tetragonal GdBi31O16Se31S (P4mm) / HSE06 / computed energy band gap: 1.21 eV
Sr13YCu27PdO28 (P1) / B3LYP / computed energy band gap: 2.79 eV
tetragonal Li2MgGeSe4 (I-42m) / HSE06 / computed energy band gap: 2.77 eV
orthorhombic HgPt35S36 (Pmmm) / r2SCANh / computed energy band gap: 1.28 eV
rhombohedral Ge2Si17 (R3) / DD-RSH-CAM with spin-orbit coupling / computed energy band gap: 1.04 eV
Sr2C (P42/mnm) / r2SCAN+D3 / computed energy band gap: 0.00 eV
hexagonal SrCe2O4 (P63/mmc) / HSE06 / computed energy band gap: 2.14 eV
trigonal Li2HoYTe4 (P-3m1) / HSE06 (remark: 4f levels left out) / computed energy band gap: 1.53 eV
CsPa3O2N4 (P21/m) / r2SCAN+rVV10 / computed energy band gap: 1.69 eV
PbInCl3 (Pnma) / HSE06 / computed energy band gap: 3.26 eV
monoclinic NaCaAlTeO6 (P21) / HSE06 / computed energy band gap: 4.35 eV
cubic Zr2SiN4 (Fd-3m) / HSE06 / computed energy band gap: 0.00 eV
Na4P2Se6 (P-1), start: r²SCAN / GW (G₀W₀@r2SCAN) / computed energy band gap: 3.58 eV
orthorhombic Ra2TeO5 (Pnma) / PBEsol / computed energy band gap: 1.80 eV
monoclinic RuAsSe (P21/c) / HSE06 / computed energy band gap: 1.23 eV
orthorhombic IrSnAs (Pmn21) / HSE06 / computed energy band gap: 0.19 eV
triclinic Bi2Cd3OF10 (P1) / r2SCAN+rVV10 / computed energy band gap: 4.42 eV
orthorhombic K3RhHfSb3F24 (Pmm2) / HSE06 / computed energy band gap: 3.27 eV
cubic Sc2GeSe4 (Fd-3m), without spin polarization / r2SCAN+rVV10 / computed energy band gap: 0.81 eV
CaYZnSbO6 (Pc) / HSE06 / computed energy band gap: 4.68 eV
MgHg3S4 (P-43m) / DD-RSH-CAM with spin-orbit coupling / computed energy band gap: 1.69 eV
Tl9GaTi3O12 (Pm) / HSE06 / computed energy band gap: 2.34 eV
hexagonal FrAc2SbTe2 (P63/mmc) / r2SCAN+D4 / computed energy band gap: 1.09 eV
hexagonal La5CSb3 (P63/mcm) / r²SCAN / computed energy band gap: 0.00 eV
CsSbH2 (Amm2) / HSE06 / computed energy band gap: 1.40 eV
monoclinic LiTa4Se8 (C2/m) / r2SCAN+rVV10 / computed energy band gap: 0.00 eV
rhombohedral Li3Ta5V3Fe3Co5Si8 (R3m) / TASK / computed energy band gap: 0.92 eV
orthorhombic MgBeF4 (Cmcm) / r2SCAN+rVV10 / computed energy band gap: 8.19 eV
La3CAs (Pnma) / r²SCAN / computed energy band gap: 0.00 eV
monoclinic La(SeO3)F (P21/c) / HSE06 / computed energy band gap: 5.39 eV
rhombohedral Sc2HfWReOs3 (R3m) / r²SCAN / computed energy band gap: 0.00 eV
Rb2Ba4O5 (P-3m1) / r2SCAN+rVV10 / computed energy band gap: 1.36 eV